## intermetallic Hf2CoAl8 in P4/mmm, zirconium on the hafnium site, 1 in 8
DFT (PBEsol) results
a: 4.070 Å
unit cell dimension c: 10.66 Å
mean distance between the dopant and its 12 nearest neighbours: 2.878 Å
per-atom volume change ΔV/V_0: 0.140 %

## hafnium copper silicide (HfCu2Si2) in I4/mmm, lead on the silicon site, 1 in 10
DFT (r2SCAN) results
a: 3.752 Å
unit cell dimension c: 10.41 Å
mean distance between the dopant and its 5 nearest neighbours: 2.566 Å
per-atom volume change ΔV/V_0: 4.502 %

## intermetallic Ba2Zn4In3Sn in P-4m2, lithium on the zinc site (site 2 of 3), 1 in 16
DFT (r2SCAN) results
a: 4.734 Å
unit cell dimension c: 11.45 Å
mean distance between the dopant and its 4 nearest neighbours: 2.829 Å
per-atom volume change ΔV/V_0: 0.553 %

## C5Si3Ti2 in I-4m2, hafnium on the titanium site, 1 in 10
DFT (r2SCAN) results
a: 3.163 Å
unit cell dimension c: 23.00 Å
mean distance between the dopant and its 4 nearest neighbours: 2.124 Å
per-atom volume change ΔV/V_0: 0.797 %

## PtSeTe in C2/m
r2SCAN+D3(BJ) results
a: 12.46 Å
unit-cell parameter b: 3.895 Å
unit cell dimension c: 12.41 Å

## barium gold germanide (BaAuGe) in P2_13, cadmium on the gold site, 1 in 8
DFT (r2SCAN) results
a: 6.973 Å
mean distance between the dopant and its 3 nearest neighbours: 2.637 Å
per-atom volume change ΔV/V_0: 1.430 %

## Ge2Si2Ti5W in Cmmm
DFT (r2SCAN) results
a: 3.564 Å
unit-cell parameter b: 4.351 Å
unit cell dimension c: 19.72 Å
density: 6.786 g/cm^3
average nearest-neighbor distance: 2.626 Å
minimum interatomic distance: 2.582 Å

## In3NP2 in I-4m2, iron on the indium site (next to 2 N and 2 P), 1 in 15
DFT (r2SCAN) results
a: 3.951 Å
unit cell dimension c: 16.53 Å
mean distance between the dopant and its 4 nearest neighbours: 2.198 Å
per-atom volume change ΔV/V_0: -1.960 %

## nickel aluminum phosphide (Ni2AlP) in P2_1/c
DFT (r2SCAN) results
a: 6.920 Å
unit-cell parameter b: 5.439 Å
unit cell dimension c: 5.185 Å
density: 5.968 g/cm^3
average nearest-neighbor distance: 2.258 Å
angle between the a and c axes of the conventional cell: 90.89 °

## indium gallium aluminum arsenide (InGa4Al3As8) in Pm, silicon on the gallium site (site 4 of 4), 1 in 16
DFT (r2SCAN) results
a: 7.025 Å
unit-cell parameter b: 4.058 Å
unit cell dimension c: 13.43 Å
mean distance between the dopant and its 4 nearest neighbours: 2.419 Å
per-atom volume change ΔV/V_0: 0.390 %

## 2H-BaNiO3 in P63/mmc
hybrid DFT (HSE06) results
a: 5.645 Å
unit cell dimension c: 4.775 Å
density: 6.150 g/cm^3
average nearest-neighbor distance: 2.050 Å
mean Ba–neighbor distance (12 nearest neighbors): 2.922 Å
measured: a = 5.629, c = 4.811 Å (hexagonal)

## GeMnNa2O4 in Pc
DFT (r2SCAN) results
a: 5.399 Å
unit-cell parameter b: 5.755 Å
unit cell dimension c: 8.911 Å

## AlPd11Sn4 in P4/mmm, middle pair
DFT (r2SCAN) results
a: 8.161 Å
unit cell dimension c: 7.727 Å
minimum Al–Al separation: 3.863 Å

## 4Ha-NbSe2
r2SCAN+D3(BJ) results
a: 3.459 Å
unit cell dimension c: 25.34 Å
measured: a = 3.449, c = 25.19 Å (layered hexagonal)

## L12 Fe3Ga in Pm-3m, cadmium on the gallium site, 1 in 8
DFT (r2SCAN) results
a: 3.661 Å
mean distance between the dopant and its 12 nearest neighbours: 2.644 Å
per-atom volume change ΔV/V_0: 1.698 %

## copper platinum fluoride (CuPtF6) in P-31c
DFT (r2SCAN) results
a: 4.872 Å
unit cell dimension c: 9.259 Å

## O4SiZn2-II, tungsten on the silicon site, 1 in 4
DFT (r2SCAN) results
a: 7.046 Å
unit cell dimension c: 6.661 Å
mean distance between the dopant and its 4 nearest neighbours: 1.911 Å
per-atom volume change ΔV/V_0: 4.394 %

## CrGeO4 in I4_1md
DFT (r2SCAN) results
a: 6.210 Å
unit cell dimension c: 5.827 Å
density: 5.575 g/cm^3
average nearest-neighbor distance: 1.876 Å
mean Cr–neighbor distance (6 nearest neighbors): 1.905 Å

## CMoS in Cmc2_1, phosphorus on the sulfur site, 1 in 12
DFT (PBEsol) results
a: 3.016 Å
unit-cell parameter b: 10.10 Å
unit cell dimension c: 4.538 Å
mean nearest-neighbor distance d_NN of the dopant site: 1.740 Å
per-atom volume change ΔV/V_0: -0.013 %

## M-O4TaY, lanthanum on the yttrium site, 25% La
hybrid DFT (HSE06) results
a: 7.037 Å
unit-cell parameter b: 11.08 Å
unit cell dimension c: 5.076 Å
mean distance between the dopant and its 8 nearest neighbours: 2.459 Å
per-atom volume change ΔV/V_0: 3.146 %

## bcc Au, substitutional chromium impurity, 12.5% Cr
DFT (PBEsol) results
a: 3.231 Å
mean distance between the dopant and its 8 nearest neighbours: 2.813 Å
per-atom volume change ΔV/V_0: -1.229 %

## As2Rb2SSe3 in P1
hybrid DFT (HSE06) results
a: 6.723 Å
unit-cell parameter b: 6.827 Å
unit cell dimension c: 7.050 Å

## yttrium carbide (YC) in C2/m
DFT (r2SCAN) results
a: 12.40 Å
unit-cell parameter b: 3.523 Å
unit cell dimension c: 8.912 Å

## As4Ga5N in Imm2
DFT (r2SCAN) results
a: 3.852 Å
unit-cell parameter b: 19.36 Å
unit cell dimension c: 5.375 Å

## PtTe in R-3m, Zn substituting for Pt, 1 in 14
r2SCAN+rVV10 results
a: 3.972 Å
unit cell dimension c: 20.16 Å
mean distance between the dopant and its 6 nearest neighbours: 2.686 Å
per-atom volume change ΔV/V_0: 0.044 %

## 1T-VS2 in P-3m1, C substituting for S, 1 in 18
r2SCAN+D3(BJ) results
a: 3.222 Å
unit cell dimension c: 5.717 Å
mean distance between the dopant and its 3 nearest neighbours: 1.903 Å
per-atom volume change ΔV/V_0: -1.292 %

## P2S5 in C2/c, germanium on the phosphorus site, 1 in 8
r2SCAN+D3(BJ) results
a: 12.08 Å
unit-cell parameter b: 6.325 Å
unit cell dimension c: 9.408 Å
mean distance between the dopant and its 4 nearest neighbours: 2.231 Å
per-atom volume change ΔV/V_0: 0.852 %

## GdRu2Si2 in I4/mmm, Ga substituting for Si, 25% Ga
DFT (PBEsol) results
a: 4.183 Å
unit cell dimension c: 9.563 Å
mean distance between the dopant and its 5 nearest neighbours: 2.470 Å
per-atom volume change ΔV/V_0: 1.887 %

## Al5As2Sb3 in R3m
hybrid DFT (HSE06) results
a: 4.227 Å
unit cell dimension c: 51.80 Å
density: 4.041 g/cm^3
average nearest-neighbor distance: 2.553 Å
minimum interatomic distance: 2.467 Å

## scandium thallium bismuth selenide (ScTl2BiSe4) in P2/m
DFT (r2SCAN) results
a: 7.186 Å
unit-cell parameter b: 4.110 Å
unit cell dimension c: 8.008 Å

## Fe5Al8 in I-43m
DFT (PBEsol) results
a: 8.725 Å

## lead oxide (Pb2O3) in R-3
DFT (PBEsol) results
a: 5.766 Å
unit cell dimension c: 17.43 Å
density: 9.182 g/cm^3
average nearest-neighbor distance: 2.212 Å
minimum interatomic distance: 2.180 Å
measured: Pb2O3 (monoclinic, P21/c): density = 10.05 g/cm³